Calculated properties

Task: estimate the r2SCAN+rVV10 result for the reaction N-H* + Ru(dmbd)(CO)3 → N-Ru(CO)3(dmbd·H)* (Ru(dmbd)(CO)3 = tricarbonyl(2,3-dimethylbutadiene)ruthenium) on amorphous Si3N4 bearing 4.3 fluorine atoms and 4.3 NH groups per square nanometer (A = 1.16 nm² per cell) (remark: its edge-sharing tetrahedra may be unusually reactive; one patch of a glass that a learned potential made; the slab has a lower form).
Answer: final-state (FS) bond length of the new H–C bond 1.08 Å and final-state (FS) bond length of the new Ru–N bond 2.16 Å

Task: estimate the r2SCAN+rVV10 result for the reaction Mo(cht)(CO)2* + H2 → MoH(CO)2(cht·H)* (and then MoC9H10O2 leaves to the gas) on Si(100)-(2×1), with one H on each dimer atom, carrying the product of Mo(cht)(CO)3 → Mo(cht)(CO)2* + CO (A = 1.18 nm² per cell).
Answer: final-state (FS) bond length of the new H–C bond 1.15 Å and final-state (FS) bond length of the new Mo–H bond 1.73 Å

Task: estimate the r2SCAN+rVV10 result for the reaction O-H* + Mo(PhEt)2 → O-Mo(PhEt)(PhEt·H)* (Mo(PhEt)2 = bis(ethylbenzene)molybdenum) on OH-terminated α-cristobalite SiO2(101) (single silanols, 4.9 OH/nm²) (A = 1.63 nm² per cell).
Answer: final-state (FS) bond length of the new H–C bond 1.09 Å and final-state (FS) bond length of the new Mo–O bond 2.15 Å